Simulation summary

## CoAl (R-3m)
DFT (PBE) results
mean Fermi speed: 2.622 10⁵ m/s
spin polarization near the Fermi level: -43.52 %
largest local spin magnetic moment μ_spin: 1.409 μB

## L12 PtNi3 (Pm-3m)
DFT (LDA) results
remark: doubtful
mean Fermi speed: 2.156 10⁵ m/s

## Se (C2/m, monoclinic)
PBE+D3(BJ) results
mean Fermi speed: 5.740 10⁵ m/s

## VCdN2 (R-3m, rhombohedral), with the lattice vectors of MnVN2
DFT (r2SCAN) results
mean Fermi speed: 1.943 10⁵ m/s
largest local spin magnetic moment μ_spin: 0.991 μB

## Heusler FeCo2In (Fm-3m), +1% uniaxial strain along [111]
DFT (PBE) results
mean Fermi speed: 5.474 10⁵ m/s
largest local spin magnetic moment μ_spin: 2.868 μB

## cubic ZrO
revPBE results
remark: doubtful
mean Fermi speed: 6.498 10⁵ m/s

## manganosite (MnO)
DFT (PBEsol) results
remark: not the ground state
mean Fermi speed: 4.401 10⁵ m/s
spin polarization near the Fermi level: 29.55 %
largest local spin magnetic moment μ_spin: 4.119 μB
experiment: ordered moment = 5 μB (for Mn, neutron diffraction)

## PbEuS2 (R-3m, rhombohedral), with the lattice vectors of YbPbS2
DFT (PBEsol) results
mean Fermi speed: 1.455 10⁵ m/s
largest local spin magnetic moment μ_spin: 6.556 μB

## Cu3Au-type AuAg3
optB88-vdW results
remark: doubtful
mean Fermi speed: 10.36 10⁵ m/s

## Mg (Fm-3m)
optB88-vdW results
remark: doubtful
mean Fermi speed: 11.16 10⁵ m/s

## ZnMn (Pm-3m, cubic)
DFT (PBE) results
remark: doubtful
mean Fermi speed: 3.517 10⁵ m/s

## AgGaOS (P3m1)
DFT (r2SCAN) results
remark: doubtful
mean Fermi speed: 2.556 10⁵ m/s